Computed values

In₂AsSb [P4/nmm], started as Pmmn | SevenNet-0 (machine-learned potential) | energy relative to the P4/nmm phase: 0.00 meV atom⁻¹
Al₅P₂AsSb₂ [Cc] | HSE06 | formation energy: -0.5 eV atom⁻¹
IrCo₂PdGa₄ [C2] | r2SCAN | formation energy: -0.3 eV atom⁻¹
NbMo₂C₂ [R3̄m] | SevenNet-l3i5 (machine-learned potential) | incompressibility: 274 GPa
Zr2SnSiO8 [Imm2] | PBEsol | direction-averaged hole mass mh (harmonic mean): 1.713 m₀
C₁₈H₈N₄O₂ [C2/m], +2% uniaxial strain along [100], other dimensions held | rVV10 | computed energy gap: 1.4 eV
Sc₆CN₂ [C2/m] | PBEsol | formation energy: -1.1 eV atom⁻¹
La₃YSc₂O₆ [C2/m], +0.5% uniaxial strain along [001] | PBEsol | atomic volume: 19 Å^3/atom